DFT results

HSE06+BSE run on zinc-blende MgSe (F-43m) finished: index of refraction at 589 nm (excitons included) = 2.448 [measured: MgSe (phase not stated): refractive index = 2.44 (at 589 nm)]
DFT-PBEsol run on Ga5P3Sb2 (R3m) finished: wavenumber of the lowest-lying optical phonon at the Brillouin zone centre (negative if imaginary) = 36.05 cm-1
r2SCAN+rVV10 run on GeSi10C (P3m1), -0.75% (11-20) biaxial strain finished: energy relative to the unstrained structure = 1.344 meV/atom, direction-averaged in-plane stress σ_ip (positive for tension) = -1.657 GPa
rev-vdW-DF2 run on SnTe (Cmc21) finished: calculated smallest valence-to-conduction band gap at the same k-point = 0.667 eV [measured: SnTe (Fm-3m): band gap = 0.18 eV]
DFT-HSE06 run on AgCNS (Pnnm), +1.5% biaxial strain in the (001) plane finished: wavenumber of the lowest-lying optical phonon at the Brillouin zone centre (negative if imaginary) = 17.69 cm-1
MACE-MPA-0 (machine-learned potential) run on TiP (P-6m2) finished: wavenumber of the lowest-lying optical phonon at the Brillouin zone centre (negative if imaginary) = 233.8 cm-1
DFT-HSE06 run on TaTiSiC3 (P3m1) finished: DOS within ~0.2 eV of E_F = 0.256 states/eV per atom, Voigt–Reuss–Hill shear modulus = 72.47 GPa, Hill-averaged Young's modulus = 194.3 GPa, elastic modulus C11 = 355.1 GPa, elastic modulus C12 = 131.9 GPa, elastic modulus C13 = 118.7 GPa
DFT-r2SCAN run on Cs2AgAlCl6 (Fm-3m) finished: wavenumber of the lowest-lying optical phonon at the Brillouin zone centre (negative if imaginary) = 56.42 cm-1, mean high-frequency relative permittivity = 3.147, directionally averaged long-wavelength refractive index = 1.774, Δn (n_e − n_o) = 0.000
r2SCAN+D3(BJ) run on Sn2O3 (P21/c), -2.25% biaxial strain in the (001) plane, other dimensions held finished: calculated smallest valence-to-conduction band gap at the same k-point = 1.783 eV
PET-OMAD-S (machine-learned potential) run on Cd2HgS2Se (P1) (remark: without LO-TO splitting) finished: maximum zone-center phonon frequency (no LO-TO splitting) = 321 cm-1
OFR2 run on Ti4ZnCoN2 (Amm2) (remark: doubtful: it includes the strain energy of another functional's geometry) finished: mixing enthalpy with respect to Cmcm Ti2ZnN and Cmcm Ti2CoN = -6.039 meV/atom
DFT-r2SCAN run on Al2Te3 (Cc), 1.5 GPa finished: static ε_r = 9.7